Simulation summary

Task: estimate the DFT-PBEsol result for antifluorite lithium selenide.
Answer: mean lattice thermal conductivity at 300 K 10.96 W/(m K) and mean lattice thermal conductivity at 300 K with a single isotope of each element 11.97 W/(m K)

Q: What does DFT-PBEsol give for B2 ZrRu [Pm3̄m] (external pressure of 2 GPa)?
A: The phonon-limited resistivity at 300 K is 6.2 μΩ cm.